| Crystal | Space group | Case | observed | Theory | Result |
|---|---|---|---|---|---|
| rhombohedral V6C3N | No. 146 | - | - | r²SCAN | ρ 5.875 g cm⁻³; mean nearest-neighbor separation 1.979 Å; a 5.024 Å; c 13.80 Å; V-site bond length averaged over the 4 nearest neighbours 2.024 Å |
| trigonal Cd5PbS4Se2 | No. 156 | - | - | r²SCAN | ρ 5.211 g cm⁻³; mean nearest-neighbor separation 2.599 Å; a 4.250 Å; c 21.50 Å; Pb-site bond length averaged over the 4 nearest neighbours 2.843 Å |
| triclinic ZnIn3PTeSe3 | No. 1 | - | - | HSE06 | ρ 5.173 g cm⁻³; mean nearest-neighbor separation 2.521 Å; a 5.920 Å; lattice constant b 7.153 Å; c 7.264 Å; mean bond length at the Te site for 3-fold coordination 2.745 Å |
| orthorhombic ZnZr3 | No. 59 | - | - | r²SCAN | ρ 6.782 g cm⁻³; mean nearest-neighbor separation 2.991 Å; a 5.083 Å; lattice constant b 5.997 Å; c 5.447 Å; Zn-site bond length averaged over the 12 nearest neighbours 3.078 Å |
| Ga5AlAs4Bi2 | P3m1 | - | - | r²SCAN | ρ 5.890 g cm⁻³; mean nearest-neighbor separation 2.506 Å; a 4.151 Å; c 20.65 Å; Bi-site bond length averaged over the 4 nearest neighbours 2.671 Å |
| orthorhombic Ta2ZrSi6 | No. 21 | - | - | r²SCAN | ρ 7.622 g cm⁻³; mean nearest-neighbor separation 2.590 Å; a 4.866 Å; lattice constant b 8.354 Å; c 6.664 Å; Zr-site bond length averaged over the 10 nearest neighbours 2.747 Å |
| ZrRuSn | P-62m | - | - | PBEsol | ρ 9.393 g cm⁻³; mean nearest-neighbor separation 2.766 Å; a 7.580 Å; c 3.315 Å; Sn-site bond length averaged over the 4 nearest neighbours 2.722 Å |
| orthorhombic CdSnPSb | No. 24 | - | - | r²SCAN | ρ 5.323 g cm⁻³; mean nearest-neighbor separation 2.639 Å; a 6.164 Å; lattice constant b 6.291 Å; c 12.35 Å; P-site bond length averaged over the 4 nearest neighbours 2.595 Å |
| monoclinic TiVTa2C4 | No. 10 | - | - | r²SCAN | ρ 10.19 g cm⁻³; mean nearest-neighbor separation 2.165 Å; a 5.316 Å; lattice constant b 3.090 Å; c 5.354 Å; β (conventional cell) 109.6 ° |
| Pd | - | +0.8% (110) biaxial strain | unstrained Pd (cubic, Fm-3m): density 12 g/cm³ (293 K) | r²SCAN | ρ 11.76 g cm⁻³; mean nearest-neighbor separation 2.739 Å; distance from palladium to the closest atom in its first coordination shell 2.739 Å; maximum first-shell Pd–neighbour separation r_max 2.786 Å; out-of-plane strain ε⊥ for the (110) orientation -0.907 % |
| monoclinic ordered Ga0.5Al0.5N | No. 8 | - | - | r²SCAN | ρ 4.755 g cm⁻³; mean nearest-neighbor separation 1.902 Å; a 11.54 Å; lattice constant b 3.145 Å; c 5.441 Å; β (conventional cell) 118.1 ° |
| tetragonal AgRhPt2Al4 | No. 99 | - | - | r²SCAN | ρ 10.12 g cm⁻³; mean nearest-neighbor separation 2.636 Å; a 3.100 Å; c 12.10 Å; Ag-site bond length averaged over the 8 nearest neighbours 2.773 Å |